Computed values

cubic Cd3CaS4 (Pm-3m, #221) by r²SCAN -> modulus of rigidity (G) 38 GPa, E 99 GPa
hexagonal Be2MgN2 (P63/mmc, #194) by r²SCAN -> modulus of rigidity (G) 129 GPa, E 315 GPa
trigonal Ce6CsO12 (P-3m1, #164) by r²SCAN -> modulus of rigidity (G) 50 GPa, E 133 GPa
monoclinic RuZnP2O7 (P21/c, #14) by r2SCAN+rVV10 -> modulus of rigidity (G) 63 GPa, E 166 GPa